{"compound": "a-InGaZnO4 (low density, 5.24 g/cc)", "system": "O atom (bonded to 1 In, 1 Ga and 1 Zn; 3.90 Å from the defect) at an O vacancy holding one H (charge +1; as H on metal; the missing O was bonded to 2 In and 2 Zn; nearest metals Zn at 1.7 Å, In at 2.3 Å, Zn at 2.4 Å, In at 2.8 Å and Zn at 4.3 Å)", "method": "DFT-r2SCAN", "remark": "such values missed their lab check; a learned potential made the glass; includes a lasting rearrangement of the glass; the sign means little, as η is near 1", "quadrupole coupling C_Q of ¹⁷O [MHz]": 5.26, "field-gradient asymmetry η": 0.90}
{"compound": "amorphous InGaZnO_x (In/Ga/Zn molar ratio 2/1/3)", "system": "O atom (bonded to 2 In and 2 Zn; 2.43 Å from the defect) at interstitial H (charge +1; as a hydroxyl; nearest metals Zn at 2.5 Å, In at 2.7 Å, In at 2.7 Å, In at 2.7 Å and Zn at 2.9 Å)", "method": "DFT-r2SCAN", "remark": "such values missed their lab check; a learned potential made the glass; includes a lasting rearrangement of the glass", "quadrupole coupling C_Q of ¹⁷O [MHz]": 2.81, "field-gradient asymmetry η": 0.70}